| Crystal | Case | Theory | Remark | Result |
|---|---|---|---|---|
| bixbyite In2O3 | O-site N neighboring interstitial H (N_O–H_i), charge state 0 | DFT-r2SCAN | - | Bader charge of In (mean over 2 atoms 2.2 Å from the defect's centre) 1.88 e; Bader charge of In (one atom 2.3 Å from the defect's centre) 1.88 e; Bader charge of O (one atom 2.4 Å from the defect's centre) -1.30 e; Bader charge of O (one atom 2.7 Å from the defect's centre) -1.29 e; Bader charge of O (mean over 2 atoms 2.8 Å from the defect's centre) -1.29 e; Bader charge of In (one atom 3.0 Å from the defect's centre) 1.93 e |
| amorphous InGaZnO4 with a surface OH density of 6.9 nm⁻² | surface In atom (bonded to 4 O, and to Cl of the adsorbate; 1.4 Å below the adsorbate-free surface's top heavy atom) beside intact adsorbed Si2Cl6, adsorbed at a surface density of 0.86 × 10¹⁴ per cm² | r²SCAN on r²SCAN+rVV10 geometries | one small patch, and a learned potential made the glass; the surface is metastable, as it has a lower form; at best metastable, as a reacted form is lower; a bond of the surface opens | Bader charge of In (ground state) 1.91 e; Bader charge of In (with the core hole, counting its charge) 2.30 e |